LDA on r2SCAN+rVV10 geometries run on free-standing (101) slab of polar orthorhombic (Pca21) HfO₂ with 8 cation layers, c-axis polarization, substitution of 2 F for one O on both sides of the slab (2 per side, cell area 36 Å²) (remark: not checked against measurements; includes the effect of the field from its faces' net charge; it may have no barrier to the lower form; only metastable) finished: excess energy normalised to surface area, averaged over both sides, taking the crystal and free HF and H₂O at 0 K as zero = -0.138 J m⁻², relative energy (references: monoclinic P21/c bulk, free HF and free H₂O, 0 K) = 9.3 meV per cation, total-energy change per oxygen atom of the bare film replaced by 2 F, with uptake of HF and release of H₂O (exothermic if negative) = -2.663 eV
r2SCAN on r2SCAN+rVV10 geometries run on a free-standing (100) film of 6 cation layers cut from non-polar orthorhombic (Pbcn) ZrO2, indexed on a 5.0 × 5.6 × 5.2 Å cell, in-plane lattice relaxed, with areas as cut, bare (remark: not checked against measurements; the Pbcn crystal isn't quite a minimum; the film left that phase as it relaxed, and what it became depends on the search) finished: slab energy in excess of the bulk crystal divided by the total area of both surfaces = 1.529 J m⁻², energy measured from that of the bulk P21/c monoclinic structure = 588.9 meV per cation, vacuum-level difference ΔE_vac between the two sides (absolute value) = 0.27 eV
r2SCAN+rVV10 run on free-standing (111) slab of nonpolar orthorhombic (Pbcn) Hf₀.₅Zr₀.₅O₂ with 2 cation layers, orientation given in the axes of a 4.9 × 5.7 × 5.2 Å cell, Hf planes alternating with Zr planes, both faces clean (remark: not checked against measurements; the film left that phase as it relaxed, and what it became depends on the search) finished: slab energy in excess of the bulk crystal divided by the total area of both surfaces = 1.473 J m⁻², energy measured from that of the bulk P21/c monoclinic structure = 1243.3 meV per cation, vacuum-level difference ΔE_vac between the two sides (absolute value) = 0.02 eV